Computed values

We ran r²SCAN+rVV10 shifted to the HSE06 gap on Cu4ZrTe4 (I-42m) and found that its refractive index at long wavelengths is 3.13, its electronic permittivity is 9.77, its refractive index at 589 nm is 3.79, its birefringence at long wavelengths is 0.041, its birefringence at 589 nm is 0.052 and its onset of direct absorption at 1 per μm is 2.21 eV.

We ran r²SCAN shifted to the HSE06 gap on Ca2ZrO4 (Pbam) and found that its refractive index at long wavelengths is 1.91, its electronic permittivity is 3.66, its refractive index at 589 nm is 1.94, its birefringence at long wavelengths is 0.042, its birefringence at 589 nm is 0.046 and its Abbe number is 43.

We ran r²SCAN shifted to the HSE06 gap on Ba1 O8 Pt1 S2 (#12) and found that its refractive index at long wavelengths is 1.68, its electronic permittivity is 2.81, its refractive index at 589 nm is 1.69, its birefringence at long wavelengths is 0.090, its birefringence at 589 nm is 0.098 and its Abbe number is 53.

We ran r²SCAN shifted to the HSE06 gap on Ca1 Cu1 O12 P3 Ti1 (#161) and found that its refractive index at long wavelengths is 2.02, its electronic permittivity is 4.08, its refractive index at 589 nm is 2.41, its birefringence at long wavelengths is 0.031, its birefringence at 589 nm is 0.060 and its onset of direct absorption at 1 per μm is 2.36 eV.

We ran r²SCAN shifted to the HSE06 gap on AgW3O9F (Cc) and found that its refractive index at long wavelengths is 2.28, its electronic permittivity is 5.18, its refractive index at 589 nm is 2.42, its birefringence at long wavelengths is 0.136, its birefringence at 589 nm is 0.202 and its Abbe number is 8.9.

When Ba2 Ca1 O6 Pu1 (#12) is calculated with r²SCAN shifted to the HSE06 gap, the refractive index at long wavelengths is 2.01, the electronic permittivity is 4.04, the refractive index at 589 nm is 2.06, the birefringence at long wavelengths is 0.026, the birefringence at 589 nm is 0.034 and the onset of direct absorption at 1 per μm is 2.88 eV.

When Eu1 Mg1 Na2 Sb2 (#26) is calculated with r²SCAN+rVV10 shifted to the HSE06 gap, the refractive index at long wavelengths is 3.04, the electronic permittivity is 9.22, the refractive index at 589 nm is 2.89, the birefringence at long wavelengths is 0.316, the birefringence at 589 nm is 0.239 and the onset of direct absorption at 1 per μm is 1.01 eV.

When Cu1 Rb1 S4 Sm2 (#63) is calculated with r²SCAN shifted to the HSE06 gap, the refractive index at long wavelengths is 2.37, the electronic permittivity is 5.62, the refractive index at 589 nm is 2.54, the birefringence at long wavelengths is 0.139, the birefringence at 589 nm is 0.187 and the onset of direct absorption at 1 per μm is 3.13 eV.